First-principles data

Crystal & Space group & Case & Method & Remark & Result \\
\hline
PtAuF$_{6}$ & R$\bar{3}$ & at a pressure of 4 GPa & PBEsol & doubtful: a missing or small moment may come from starting with too little spin, or none & N(E) within ~0.2 eV of E$_{F}$ 1.154 states/eV per atom \\
Hf$_{3}$NbCN$_{3}$ & Amm2 & - & PBEsol & - & average volume per atom 11.4 Å³/atom \\
K$_{2}$Li$_{2}$HfS$_{4}$ & C2/m & +1.12% [010]/[001] shear strain & PBEsol & - & strain energy E$_{s}$ 0.126 meV/atom; τ 0.174 GPa \\
Mn$_{5}$CoZn$_{4}$ & P4/mmm & - & r2SCAN & - & elastic stiffness c13 88.28 GPa; elastic stiffness c33 122.3 GPa; elastic stiffness c44 103.6 GPa; maximum local spin moment 3.925 μ_B; VRH Poisson's ratio 0.260; longitudinal acoustic velocity (polycrystalline average) 5.019 km s⁻¹ \\
RuCo$_{2}$NiAl$_{4}$ & P4/mmm & +2.4% (100) biaxial strain & SevenNet-0 (machine-learned potential) & - & average volume per atom 12.5 Å³/atom \\
CsCl-type CsBr & Pm$\bar{3}$m & - & MS0 & doubtful & hole effective mass (harmonic mean over directions) 1.461 m0 \\
rutile VO$_{2}$ & P4$_{2}$/mnm & -2.25% axial strain along [110] at fixed cross-section & PBEsol & - & N(E) within ~0.2 eV of E$_{F}$ 0.497 states/eV per atom; spin polarization near the Fermi level 80.78 %; maximum local spin moment 0.866 μ_B; strain energy E$_{s}$ 8.616 meV/atom; uniaxial tensile stress (negative in compression) -13.21 GPa \\
Zr$_{2}$WTi$_{2}$C$_{5}$ & R3m & R3m configuration, 12% heteroatomic pairs & PET-MAD-S 1.6 (machine-learned potential) & - & bulk modulus K 240 GPa \\
Nb$_{7}$Cr & I4/mmm & - & r2SCAN & - & average volume per atom 17.2 Å³/atom \\
TiNi$_{7}$ & P$\bar{6}$m2 & lattice parameters set to VNi$_{7}$ values & PBEsol+SOC & - & total magnetic moment per atom 0.13 μB per atom \\
RuCo$_{5}$ & P$\bar{6}$2m & - & PBEsol & - & total magnetic moment per atom 0.98 μB per atom \\
Sc4Ir3 & R-3m & -0.5% uniaxial strain along [11-20] & r2SCAN & - & lattice parameter c 22.12 Å; density 9.669 g/cm^3; average nearest-neighbor distance 2.743 Å; minimum first-shell distance around Ir 2.731 Å; distance from Ir to its farthest first-shell neighbor 2.805 Å; average lateral strain 0.178 % \\
Fe2Pt5Zn & I4/mmm & spins alternating (001) planes & r2SCAN & - & N(E) within ~0.4 eV of E$_{F}$ 0.629 states/eV per atom; maximum local spin moment 3.327 μ_B; energy difference E − E(FM start) -1.03 meV per Fe atom \\
TaPt$_{3}$ & Pm$\bar{3}$m & -2% (110) biaxial strain & LAK & - & calculated bandgap energy 0.00 eV \\
CuIn$_{8}$ & I4/mmm & at a pressure of 2 GPa & PET-OMat-S (machine-learned potential) & doubtful: it relaxed to a cell whose proportions differ from the given one's by over 8% & average volume per atom 24.2 Å³/atom \\
Fe$_{5}$PtCoNi$_{3}$ & P4mm & +1.6% (001) biaxial strain & optB88-vdW & - & total magnetic moment per atom 1.71 μB per atom \\